Simulation summary

monoclinic MoP2(1 0 0) in C2/m, no. 12 (film thickness 11.1 Å) was studied in GGA-PBE (remark: doubtful: it includes the strain energy of another functional's geometry), where its surface formation energy equals 1.46 J/m2.